First-principles data

compound & space group & case & functional & result \\
\hline
B27 titanium monosilicide & - & [001], [100] shear strain component = +3.6% & DFT (r2SCAN) & N(E) within ~0.2 eV of E$_{F}$ 0.284 states/eV per atom; E(ε) − E(0) 6.176 meV per atom; shearing stress (τ) 3.696 GPa \\
Bi$_{2}$NiV$_{6}$ & P$\bar{6}$2m, no. 189 & - & DFT-PBEsol & N(E) within ~0.2 eV of E$_{F}$ 1.153 states/eV per atom; Voigt–Reuss–Hill shear modulus 41.63 GPa; polycrystalline Young's modulus (Hill) 113.5 GPa; C$_{11}$ 198.8 GPa; C$_{12}$ 124.2 GPa; C$_{13}$ 106.0 GPa \\
Ga$_{5}$FeOs$_{4}$ & P4/mmm, no. 123 & - & r2SCAN+SOC & N(E) within ~0.2 eV of E$_{F}$ 0.709 states/eV per atom; largest atomic spin magnetic moment 2.189 Bohr magnetons; largest orbital moment magnitude on any atom 0.037 Bohr magnetons \\
Al$_{4}$NiPtAgRu & Pmmm, no. 47 & - & DFT-PBEsol & N(E) within ~0.2 eV of E$_{F}$ 0.299 states/eV per atom; Voigt–Reuss–Hill shear modulus 71.51 GPa; polycrystalline Young's modulus (Hill) 188.8 GPa; Poisson's ratio (Voigt–Reuss–Hill average) 0.320; longitudinal wave velocity of the polycrystalline aggregate 5.577 km s⁻¹; aggregate shear-wave velocity V$_{S}$ 2.869 km s⁻¹ \\